caesium in Im-3m, no. 229 | DFT (PBE) | density of states within about 0.2 eV of the Fermi level 1.276 states/eV per atom | mean Fermi velocity 5.470 10⁵ m/s